Simulation summary

At the r2SCAN-D4//rev-vdW-DF2 level, solid Dy(C10H10F7O2)3(bipy) (C10H10F7O2 has SMILES CC(C)(C)C(=O)C=C([O-])C(F)(F)C(F)(F)C(F)(F)F) (4 formula units per primitive cell of the P21/c molecular crystal) (remark: the same calculation in rev-vdW-DF2 missed its lab check on differences between like compounds) shows a vibrationless sublimation energy Δ<sub>sub</sub>E at 0 K of 177.2 kJ/mol, a sublimation enthalpy at 298 K, estimated as the static lattice energy magnitude minus 2RT of 172.2 kJ/mol and a D4 London dispersion contribution to the sublimation energy (no vibrations) of 118.2 kJ/mol.

At the r2SCAN+rVV10 level, ClF3 adsorbed on hydroxylated bixbyite Y2O3(111), with 3.1 bridging OH per nm² (coverage 0.52 per nm², intact) (remark: not checked against measurements; at best metastable, as a reacted form is lower in r2SCAN+rVV10) shows an adsorption energy E<sub>ads</sub> (negative = exothermic) of -2.45 eV.

At the r2SCAN molecular dynamics level, one impact of a neutral 25 eV Cl atom on fluorinated (-111) facet of m-HfO<sub>2</sub> carrying 18.3 F per nm² (normal incidence, impact parameters 1.14 Å to F (1.0 Å above the surface) and 1.30 Å to Hf (0.5 Å below), slab at 0 K, depth measured from the topmost host atom, positive inward) (remark: one trajectory, not a mean) shows a slab kinetic energy at 252.4 fs of 9.36 eV and a slab kinetic energy at 378.1 fs of 8.99 eV.

According to optB88-vdW on rescaled r2SCAN+rVV10 geometries, mode I cleavage on (0001) in Pt1 Se2 in P-3m1 (1T, interplanar spacing at the cut 2.70 Å, Se outermost on both halves) (remark: not checked against measurements) has a relaxed cleavage energy (sum over both faces, 1×1 cell) of 0.398 J/m2, a rigid decohesion energy (sum over both surfaces, no relaxation) of 0.403 J/m2 and a maximum cohesive stress σ<sub>max</sub> for rigid separation, estimated at the r2SCAN+rVV10 peak position of 1.67 GPa.

According to PBEsol ΔSCF on r2SCAN+rVV10 geometries, a Hf atom (in C12H33HfN4; bonded to 4 N, and to O of the surface) of reacted Hf(NEtMe)4 (turned into C12H33HfN4 (with H from the slab, on O)) on surface-hydroxylated bixbyite-structured In<sub>2</sub>O<sub>3</sub>(111) bearing 3.4 bridge-bonded OH per nm² (at a coverage of 0.56/nm²) (remark: its lab check passed, but had no case like this; its calibration, in a metal, may not carry over; other products may be lower; less sure for a transition metal in a compound) has a binding energy E<sub>b</sub> of the hafnium 4f7/2 level with respect to the vacuum level of the surface without adsorbates (calibrated to one measured line) of 20.03 eV.

At the DFT (r2SCAN) level, an Rh atom inserted into amorphous Si<sub>2</sub>N<sub>2</sub>O (charge q = -1, E<sub>F</sub> − E<sub>VBM</sub> = E<sub>g</sub>/2, mean of the per-cell minimum-energy sites) (remark: not checked against measurements; a learned potential made the glass) shows a dissolution energy relative to bulk Rh of 1.69 eV and a solution energy relative to a free Rh atom of -3.72 eV.

According to r2SCAN+rVV10 on rev-vdW-DF2 geometries, an ordered monolayer of the sulfonic acid C10H5F17O3S (R-SO3H → RSO3* + ½ H2, R = 1H,1H,2H,2H-perfluorodecyl) on clean tantalum (110) surface (molecules packed at 3.72 per nm², 2 to a cell) (remark: this kind of calculation missed its lab check; such changes were mostly too negative) has a work function change upon coating of -1.46 eV.

At the PBEsol on HSE06 geometries level, a substitutional titanium impurity at the gallium site in zinc-blende GaP in F-43m (charge 0, spin 1/2, about D2 symmetry, nucleus: Ga with 4 P at 2.36 Å, 3.87 Å from the atom with the most spin, mean of 4 alike) (remark: another electronic state than HSE06's; the isotropic part lacks core polarization) shows a ⁶⁹Ga isotropic hyperfine coupling of 1.52 MHz and a ⁶⁹Ga anisotropic hyperfine parameter b (A∥ = a + 2b) of -0.55 MHz.